{"formula": "Zn at the Σ13 (320)[001] symmetric tilt grain boundary in fcc Cu", "case": "substituting for Cu 1.3 Å from the boundary plane, one solute atom per 0.69 nm²", "xc": "r2SCAN", "remark": "this method missed its lab check", "dopant or impurity segregation energy, bulk Cu substitutional site as zero (negative if trapped) [eV]": -0.05}